Simulation summary

BaMg2Ni (space group Cmcm, #63) / r2SCAN / cell volume per atom: 26.1 A^3/atom
BaPdSb (space group P6_3/mmc, #194) / r2SCAN+rVV10 / computed Eg: 0.00 eV